When the recoil ejection of H from the surface of Si(100)-(2×1), with one H on each dimer atom, then modified (added HCl: 2.5 per nm²) (kick along the outward normal to the H atom, which has 1 H-Si bond to the surface and lies 0.32 Å below the highest atom, 1.18 nm² cell at 0 K) is calculated with r2SCAN+rVV10 on r2SCAN geometries (remark: the same calculation in r2SCAN missed its lab check on differences between elements' cohesive energies), the frozen-atom removal energy (to take neutral H far away with every atom frozen) is 3.73 eV.